Computed values

With HSE06 hybrid DFT, we obtain for a sheet of TaWS2Se2 a calculated energy gap of 0.00 eV.
Calculations on Nb2Pb in I4/mmm with MS0 yield an average DOS within approximately ±0.2 eV of the Fermi level of 0.415 states/eV per atom and an average Fermi velocity of 4.659 10⁵ m/s.
Calculations on Sc2PdZn in Fm-3m with DFT-LDA yield an average DOS within approximately ±0.2 eV of the Fermi level of 0.653 states/eV per atom and an average Fermi velocity of 4.376 10⁵ m/s.
With DFT (PBEsol), we obtain for Sr4BaS5 in I4/m an atomic volume of 27.8 Å^3/atom.
With B3LYP, we obtain for C6H8Cl2N2Ni in P2/c (under an applied pressure of 6 GPa) a calculated energy gap of 3.56 eV.
With HSE06 hybrid DFT, we obtain for Fe3CuPtNi7 in Pmmm an atomic volume of 11.8 Å^3/atom.
Calculations on SnGeO3 in P21/c with rev-vdW-DF2 yield an atomic volume of 17.5 Å^3/atom.
With HSE06 hybrid DFT, we obtain for Cd3Hg5Te8 in R3m a calculated energy gap of 0.32 eV.